{"compound": "La2PdCuSb4", "space_group": "P-4m2, tetragonal", "method": "PET-MAD-S 1.6 (machine-learned potential)", "formation energy [eV/atom]": -0.90}
{"compound": "VNb5N6", "space_group": "P-6m2, hexagonal", "system": "-2% biaxial strain in the (11-20) plane", "method": "PET-OMAD-S (machine-learned potential)", "energy relative to the unstrained cell [meV/atom]": 14.69, "mean in-plane stress, positive in tension [GPa]": -11.78}